Calculated properties

crystal, symmetry, case, functional, result
orthorhombic LiNiZn, "Cmmm, orthorhombic", -, DFT-r2SCAN, net magnetization 0.00 μB/atom
trigonal CaBe₂As₂, "P-3m1, trigonal", -, DFT-r2SCAN, theoretical density 3.92 g/cm^3; decomposition energy (negative if stable) -112 meV per atom; energy of cohesion 3.84 eV/atom
tetragonal CaBeGe, "P4/nmm, tetragonal", compare: mixture, DFT (LDA), V0 (LDA) 17.42 Å^3/atom; LDA-calculated formation enthalpy ΔHf at 0 K -0.462 eV/atom
spinel Co₃O₄, -, -, r2SCAN+U, net magnetization 0.00 μB/atom
tetragonal NaCaCu₂Sb₄, "P4mm, tetragonal", "wavelength: 633, thickness: 10", DFT-PBEsol, reflectivity difference ΔR between polarisations at λ = 633 nm 27 points
shandite-type Co₃InSnS₂, -, -, DFT-r2SCAN, cell volume per atom 15.4 Å^3/atom
orthorhombic Th₂(CN₂)N₂, "Cmce, orthorhombic", -, DFT-r2SCAN, cell volume per atom 14.7 Å^3/atom
CaMgGe, P4/nmm, -, DD-RSH-CAM with spin-orbit coupling, theoretical energy band gap 0.32 eV
cubic BaLa₇Bi₈, "Fm-3m, cubic", -, linear response in r2SCAN, λep (r2SCAN) 0.16
monoclinic NaAsF₆, "Cm, monoclinic", -, DFT-HSE06, theoretical energy band gap 8.15 eV
tetragonal Ta₂ReTc, "P4/mmm, tetragonal", -, DFT-r2SCAN, cell volume per atom 16.1 Å^3/atom
monoclinic Th₂Si(P₂O₇)₃, "P2₁/m, monoclinic", -, PBE0, net magnetization 0.00 μB/atom